Simulation summary

low quartz (silicon(IV) oxide), hafnium atom occupying a silicon lattice site next to a tin atom occupying a silicon lattice site, charge -1, spin 1/2, about C1 symmetry, nucleus: O with 1 Si at 1.58 Å and 1 Sn at 2.02 Å, 2.02 Å from the atom with the most spin / HSE06 (remark: a lower, rearranged state exists) / principal component of A(¹⁷O) with the smallest absolute value -97.7 MHz / ¹⁷O principal hyperfine coupling constant (middle by magnitude) -97.9 MHz / ¹⁷O principal hyperfine coupling constant (largest in magnitude) -173 MHz / A_iso^core(¹⁷O) 19.3 MHz
theta-aluminium oxide (space group C2/m), magnesium atom occupying an aluminum lattice site next to a magnesium atom occupying an aluminum lattice site, charge +1, spin 3/2, on the Al site with 4 O at a mean 1.77 Å and the Al site with 6 O at a mean 1.93 Å, about C1 symmetry, nucleus: O with 1 Al at 1.88 Å and 2 Mg at 1.91 to 2.06 Å, with the most spin / HSE06 / principal component of A(¹⁷O) with the smallest absolute value 27.0 MHz / ¹⁷O principal hyperfine coupling constant (middle by magnitude) 27.4 MHz / ¹⁷O principal hyperfine coupling constant (largest in magnitude) -99.4 MHz / A_iso^core(¹⁷O) 35.5 MHz
hafnium zirconate (space group Pc), sulfur atom occupying an oxygen lattice site, polar orthorhombic phase, Hf and Zr in alternate (001) planes, charge -1, spin 1/2, on the O site with 1 Hf and 2 Zr at a mean 2.11 Å, about C1 symmetry, nucleus: O with 2 Zr at 2.13 to 2.14 Å and 2 Hf at 2.15 to 2.20 Å, 2.13 Å from the atom with the most spin / HSE06 / principal component of A(¹⁷O) with the smallest absolute value 5.98 MHz / ¹⁷O principal hyperfine coupling constant (middle by magnitude) 8.03 MHz / ¹⁷O principal hyperfine coupling constant (largest in magnitude) -10.6 MHz / A_iso^core(¹⁷O) 2.71 MHz
magnesium monoxide (space group Fm3̄m), boron atom occupying a magnesium lattice site next to a fluorine atom occupying an oxygen lattice site, charge +1, spin 1/2, about Cs symmetry, nucleus: O with 6 Mg at 2.10 to 2.12 Å, 3.0 Å from the atom with the most spin / HSE06 / principal component of A(¹⁷O) with the smallest absolute value -6.88 MHz / ¹⁷O principal hyperfine coupling constant (middle by magnitude) -6.89 MHz / ¹⁷O principal hyperfine coupling constant (largest in magnitude) -8.05 MHz / A_iso^core(¹⁷O) -0.10 MHz
monoclinic gallia, beryllium atom occupying a gallium lattice site next to a chlorine atom occupying an oxygen lattice site, charge +1, spin 1/2, on the Ga site with 4 O at a mean 1.84 Å and the O site with 3 Ga at a mean 1.91 Å, about C1 symmetry, nucleus: O with 3 Ga at 1.88 to 2.03 Å, 2.31 Å from the atom with the most spin / HSE06 / principal component of A(¹⁷O) with the smallest absolute value -13.5 MHz / ¹⁷O principal hyperfine coupling constant (middle by magnitude) -13.7 MHz / ¹⁷O principal hyperfine coupling constant (largest in magnitude) -175 MHz / A_iso^core(¹⁷O) 46.1 MHz
monoclinic zirconium oxide (space group P2₁/c), carbon atom occupying an oxygen lattice site next to a carbon atom occupying an oxygen lattice site, charge -1, spin 1/2, on the O site with 4 Zr at a mean 2.21 Å and the O site with 3 Zr at a mean 2.09 Å, about C1 symmetry, nucleus: O with 3 Zr at 2.06 to 2.13 Å, 4.9 Å from the atom with the most spin / HSE06 (remark: this charge is never the stable one) / principal component of A(¹⁷O) with the smallest absolute value -5.42 MHz / ¹⁷O principal hyperfine coupling constant (middle by magnitude) -5.50 MHz / ¹⁷O principal hyperfine coupling constant (largest in magnitude) -7.83 MHz / A_iso^core(¹⁷O) 0.40 MHz
o-hafnium dioxide (space group Pca2₁), aluminum atom occupying a hafnium lattice site next to a silicon atom occupying a hafnium lattice site, charge 0, spin 1/2, about C1 symmetry, nucleus: O with 1 Al at 1.89 Å and 2 Hf at 2.07 to 2.20 Å, 2.38 Å from the atom with the most spin / HSE06 (remark: a lower, rearranged state exists; the electron may be partly the host's own) / principal component of A(¹⁷O) with the smallest absolute value -5.10 MHz / ¹⁷O principal hyperfine coupling constant (middle by magnitude) -5.66 MHz / ¹⁷O principal hyperfine coupling constant (largest in magnitude) -87.6 MHz / A_iso^core(¹⁷O) 23.2 MHz
rutile TiO2 (space group P42/mnm), Fe on Ti's site, charge -1, spin 5/2, about D2h symmetry, nucleus: O with 2 Ti at 1.90 to 1.91 Å and 1 Fe at 2.02 Å, 2.02 Å from the atom with the most spin, mean of 2 alike / HSE06 / principal component of A(¹⁷O) with the smallest absolute value -9.88 MHz / ¹⁷O principal hyperfine coupling constant (middle by magnitude) -10.7 MHz / ¹⁷O principal hyperfine coupling constant (largest in magnitude) -15.5 MHz / A_iso^core(¹⁷O) 1.73 MHz